DFT results

According to r2SCAN with semicore states, an O atom (bonded to 4 In at 2.12 to 2.42 Å) in amorphous In2O3 (undefected host, quenched structure no. 3) (remark: such values missed their lab check; a learned potential made the glass; the sign means little, as η is near 1) has a ¹⁷O quadrupolar coupling constant C_Q of -2.16 MHz.

According to transition-state theory on rev-vdW-DF2//r2SCAN+rVV10, the reaction O-H* + MoCl5 → O-MoCl4* + HCl at a full inhibitor layer of butylphosphonic acid (bound by BuPO3H2 + OH* → PC4H10O3* + H2O; 3.4 per nm²), less one molecule per cell, on amorphous SiO2 with 4.1 OH per 100 Å² of surface (10 Pa gas pressure, 1.45 nm² cell) (remark: not checked against measurements; from a constrained structure, not a true saddle; one patch of a glass that a learned potential made; the separated products may be too high; the slab has a lower form; with estimated vibrations) has a base-10 logarithm of the per-site net rate in s⁻¹ at 250 °C, assuming no competing reactions of -6.2, a base-10 logarithm of the per-site net rate in s⁻¹ at 400 °C, assuming no competing reactions of -4.3 and a base-10 logarithm of the per-site net rate in s⁻¹ at 550 °C, assuming no competing reactions of -3.6.

According to HSE06 on r2SCAN geometries, an O atom (bonded to 3 Ga; 2.75 Å from the defect) at an O vacancy (charge 0; the missing O was bonded to 3 Ga; nearest metals Ga at 1.5 Å, Ga at 1.7 Å, Ga at 2.2 Å, Ga at 3.3 Å and Ga at 3.5 Å) in amorphous Ga2O3 (remark: such values missed their lab check; a learned potential made the glass) has a ¹⁷O quadrupolar coupling constant C_Q of 6.66 MHz.

According to r2SCAN+rVV10, Zn/Hf co-substituted wurtzite AlN with cation-site fractions of 8.33% Zn and 8.33% Hf ((0001) thin film under -1% biaxial strain, one quasirandom Al40Zn4Hf4N48 supercell) has an ECN of N of 3.9 and a mean interatomic distance from N to its bonded neighbors of 1.902 Å.

According to HSE06, an antimony-on-nitrogen substitution in beta-Si3N4 in P63/m (energetically preferred configuration in each charge state) (remark: not checked against measurements) has a minimum principal component of the elastic dipole tensor for q = 0 (positive = expansive) of 8.0 eV, an intermediate eigenvalue of the elastic dipole tensor in charge state 0 (positive for lattice expansion) of 26.5 eV and a maximum eigenvalue of the elastic dipole tensor P_ij for q = 0 (positive = expansive) of 39.9 eV.

According to r2SCAN-D4/SMD//B3LYP-D4, aqueous-phase Nb–O bond scission by HF + H3O⁺ in the Nb2O5 model cluster NbO(OH)2-ONbO(OH)2 (3 additional H2O treated explicitly, pre-associated etchant at 1 mol dm⁻³, initial addition of the new group to the metal as an alternative to the lowest route found) (remark: this method missed its lab check; the metal has fewer neighbors than in many solids, so may react far more easily than its film; the metal may hold too few waters; ωB97M-V's barriers on metals are below measured ones; forms with a further bridge, which can be much lower, were left out) has an overall free-energy barrier ΔG‡ (25 °C, largest climb from the reactants or any earlier minimum) of 41.8 kJ/mol.

At the r2SCAN-D4//PBE0-D3(BJ) level, the gas-phase reaction Ta(tBu)Cl4 → TaHCl4 + Me2C=CH2 (remark: not checked against measurements; the saddle lies below the separated products) shows a one-step activation enthalpy at 298 K of 85.7 kJ/mol.

According to r2SCAN, Re at the Σ3 (112)[1-10] symmetric tilt grain boundary in bcc W (substituting on the most open W site, one solute atom per 0.74 nm²) (remark: this method missed its lab check) has a segregation energy relative to a substitutional site in bulk W (negative = favorable segregation) of -0.19 eV.